Calculations on monoclinic BaAlO(BO3) in C2/c with r2SCAN yield a net spin moment of 0.0 Bohr magnetons per atom.
Calculations on Pb2NiF6 in I4/mmm with r2SCAN+U yield a net spin moment of 0.0 Bohr magnetons per atom.
Calculations on TlGeON in Pca21 with HSE06+D3 yield a net spin moment of 0.0 Bohr magnetons per atom.
With r2SCAN, we obtain for SmNiGe in Pnma (remark: 4f moments left out) a net spin moment of 0.0 Bohr magnetons per atom.
Calculations on MgAuGa in P-62m with r2SCAN yield a net spin moment of 0.0 Bohr magnetons per atom.
With r2SCAN, we obtain for trigonal Sr3MgV2O9 in P-3m1 a net spin moment of 0.0 Bohr magnetons per atom.
Calculations on Sr2SiSe4 in P21/m with r2SCAN+rVV10 yield a net spin moment of 0.0 Bohr magnetons per atom.
With r2SCAN+rVV10, we obtain for ZrCl in R-3m a net spin moment of 0.0 Bohr magnetons per atom.
With r2SCAN, we obtain for B2 CoGa in Pm-3m a net spin moment of 0.0 Bohr magnetons per atom.
With r2SCAN, we obtain for orthorhombic YNiSi in Pnma a net spin moment of 0.0 Bohr magnetons per atom.
Calculations on hexagonal delafossite copper scandium oxide with r2SCAN yield a net spin moment of 0.0 Bohr magnetons per atom.
Calculations on tetragonal HfZrSb in I4/mmm with r2SCAN yield a net spin moment of 0.0 Bohr magnetons per atom.
Calculations on dolomite-type BaTi(BO3)2 in R-3 with r2SCAN yield a net spin moment of 0.0 Bohr magnetons per atom.
Calculations on orthorhombic SrO2 (strontium dioxide) in Immm with r2SCAN yield a net spin moment of 0.0 Bohr magnetons per atom.
With r2SCAN+rVV10, we obtain for trigonal Mn2TeI2 in P-3m1 a net spin moment of 0.0 Bohr magnetons per atom.
With r2SCAN, we obtain for PdAgAu in Imm2 a net spin moment of 0.0 Bohr magnetons per atom.
With r2SCAN, we obtain for orthorhombic W2CoB2 in Immm a net spin moment of 0.0 Bohr magnetons per atom.
With r2SCAN, we obtain for hexagonal Ba4Al2Zr2O11 in P6_3/mmc a net spin moment of 0.0 Bohr magnetons per atom.
With r2SCAN, we obtain for rhombohedral PbSn(BO3)2 in R-3 a net spin moment of 0.0 Bohr magnetons per atom.
With r2SCAN, we obtain for cubic ScTcRuSb in F-43m a net spin moment of 0.0 Bohr magnetons per atom.
Calculations on Pb7Bi2Te10 in R-3m with r2SCAN yield a net spin moment of 0.0 Bohr magnetons per atom.
Calculations on SmCoGe2 in Cmcm with r2SCAN (remark: 4f moments left out) yield a net spin moment of 0.0 Bohr magnetons per atom.
Calculations on orthorhombic YNiCu in Imm2 with r2SCAN yield a net spin moment of 0.0 Bohr magnetons per atom.
With PBE, we obtain for C15 LaPt2 in Fd-3m a net spin moment of 0.0 Bohr magnetons per atom.
Calculations on β-GaO(OH) in Pmn21 with r2SCAN yield a net spin moment of 0.0 Bohr magnetons per atom.
Calculations on tetragonal Ca3Si4 in P-4m2 with r2SCAN yield a net spin moment of 0.0 Bohr magnetons per atom.
Calculations on cubic GdCu5 in F-43m with r2SCAN (remark: the magnetic order is undecided) yield a net spin moment of 0.0 Bohr magnetons per atom.
Calculations on Hf2Tl2C in P-3m1 with r2SCAN+rVV10 yield a net spin moment of 0.0 Bohr magnetons per atom.
Calculations on monoclinic Ac2CoRu3B4 in C2 with r2SCAN yield a net spin moment of 0.0 Bohr magnetons per atom.
Calculations on tetragonal CsBaRh4Ge4 in P4/nmm with r2SCAN yield a net spin moment of 0.0 Bohr magnetons per atom.
With r2SCAN, we obtain for tetragonal LaNiAlGe2 in I4mm a net spin moment of 0.0 Bohr magnetons per atom.
Calculations on trigonal LiOH (anhydrous lithium hydroxide) in P-3m1 with r2SCAN+rVV10 yield a net spin moment of 0.0 Bohr magnetons per atom.